Simulation summary

A Zn atom (bonded to 4 O; 3.67 Å from the defect) at interstitial H (charge -1; as H on metal; nearest metals Zn at 1.7 Å, Ga at 1.7 Å, Zn at 2.7 Å, Ga at 3.2 Å and Ga at 3.2 Å) in amorphous InGaZnO4 (a-InGaZnO4) was studied in r²SCAN (remark: such values missed their lab check; a learned potential made the glass; usually not the lowest form at this charge), where its quadrupole coupling C_Q of ⁶⁷Zn equals 34.9 MHz and its field-gradient asymmetry η equals 0.28.